Computed values

- (101̄0)-oriented Cu₂YLiP₂ surface [No. 164], 13.6 Å thin film: DFT (PBEsol) work function 4.64 eV
- (001)-oriented Nb₂B₃ surface [No. 63], 4.7 Å thin film: hybrid DFT (HSE06) work function 4.46 eV
- (010)-oriented Hf₂Y₂N₃ surface [No. 12], 8.4 Å thin film: HISS work function 2.94 eV
- (112̄0)-oriented Bi₂SbTe surface [No. 166], 6.9 Å thin film: DFT (r2SCAN) work function 4.50 eV
- (101̄1)-oriented Hg surface [No. 194], 10.0 Å thin film: hybrid DFT (HSE06) work function 4.10 eV; vs experiment: Hg (solid): work function 4.49 eV (bulk, stated for liquid or solid)
- Ti2TaNb8 [C2/m], (100) surface, 11.6 Å film: BEEF-vdW work function 3.66 eV
- Ti8Ta6Al [R-3], (10-11) surface, 11.8 Å film: r²SCAN+SOC work function 3.53 eV
- (010)-oriented AlRu₃Sc₂ surface [No. 65], 6.6 Å thin film: r²SCAN+SOC work function 4.39 eV
- (001)-oriented Ru₆NbTi₅ surface [No. 71], 19.5 Å thin film: r²SCAN+SOC work function 4.51 eV
- (001)-oriented TiHfN surface [No. 12], 19.4 Å thin film: MS-B86bl work function 3.70 eV
- PtCo₂, (110)-oriented slab, t_film ≈ 7 Å, surface ∥ parent {100}_cubic, outermost Co → Fe: hybrid DFT (HSE06) (remark: doubtful: the cells may be in different spin or electronic states, so their differences needn't come from the stated change) work function 4.69 eV
- TiCoGe [Pnma], (100) surface, 12.3 Å film: DFT (r2SCAN) work function 2.86 eV
- (010)-oriented Y₅CS₅ surface [No. 12], 8.1 Å thin film: HISS work function 2.67 eV
- (112̄0)-oriented RhCr₂N surface [No. 160], 5.4 Å thin film: hybrid DFT (HSE06) (remark: doubtful) work function 4.47 eV
- TaNi3 [P63/mmc], (10-10) surface, 8.8 Å film: optB86b-vdW work function 4.77 eV
- (101)-oriented PtSi surface [No. 140], 8.0 Å thin film: DFT (PBEsol) work function 4.73 eV; vs experiment: PtSi (Pnma): work function 5.4 eV (approximate mid-value of reported values)
- (100)-oriented Ni₆PdPt₂ surface [No. 136], 7.7 Å thin film: DFT (PBEsol) work function 4.87 eV
- (101)-oriented Bi₂Ti surface [No. 140], 6.7 Å thin film: DFT (r2SCAN) work function 4.19 eV
- ZrTi4Mn [C2/m], (010) surface, 8.9 Å film: DFT (r2SCAN) work function 4.07 eV
- IrCo [P-3m1], (10-11) surface, 8.8 Å film: DFT (PBEsol) work function 4.85 eV
- RhSn2, (101) film, about 11 Å thick, with Pb for the outermost Sn: DFT (PBEsol) work function 4.14 eV
- (110)-oriented Mo₄W₃Nb₄ surface [No. 12], 13.3 Å thin film: hybrid DFT (HSE06) work function 4.29 eV
- Y4CoAg [C2/c], (100) surface, 12.2 Å film: vdW-DF-C09 work function 2.06 eV
- (110)-oriented CuRu₂NbTa₂ surface [No. 99], 6.4 Å thin film: HSE12s work function 4.42 eV
- BiSb₃Se₄Te₂, arsenic replacing tellurium (next to 1 Bi and 5 Sb) in a sheet, substitution level 1/4: DFT (r2SCAN) (remark: doubtful) work function 5.73 eV
- (110)-oriented Al₃Rh₂Nb surface [No. 123], 10.4 Å thin film: DFT (r2SCAN) work function 4.57 eV
- PdIn2, (111) film, about 7 Å thick, with Al for the outermost In: DFT (r2SCAN) work function 4.10 eV
- (100)-oriented RhRu₅ surface [No. 12], 9.4 Å thin film: DFT (PBEsol) work function 4.72 eV
- (001)-oriented Al₅Pd₆ surface [No. 71], 19.3 Å thin film: HISS work function 4.83 eV
- (100)-oriented In₃Ag₇ surface [No. 12], 7.3 Å thin film: BEEF-vdW work function 4.43 eV
- La2Y2Ge2O [I4/mmm], (100) surface, 6.8 Å film: DFT (PBEsol) work function 3.13 eV
- AuCa₆Sb₂, (101̄0)-oriented slab, ≈14-Å-thick layer with the outermost Ca substituted by Ba, indices in the ordered crystal's lattice basis: DFT (r2SCAN) work function 1.82 eV